First-principles data

Crystal; Space group; Case; Theory; Remark; Result
CoSe; P4/nmm; sheet, 2 layers; PBE+D3(BJ); doubtful: the average over energy may be far from the value at the Fermi level itself, and can even change the other way; density of states N(E) averaged over approximately EF ± 0.2 eV 1.198 states/eV per atom
WMoGeSi3; P4mm; Sb substituting for Ge, 1 in 4; PBEsol; -; substitution energy E_sub 1.51 eV